* CoNiB2 (Amm2, #38): DFT (PBEsol) ΔEf -0.38 eV per atom